Within DFT (r2SCAN), interstitial B (B_i) in Ga2MoO6 in #136 is found to have a volume that one added B atom takes up of 6.9 Å³ and a change of the cell's net moment with one B atom added of 2.93 μB.
Within DFT (r2SCAN), interstitial B in Y2Ir2Si in C2/c is found to have a volume that one added B atom takes up of 23.4 Å³ and a change of the cell's net moment with one B atom added of 0.00 μB.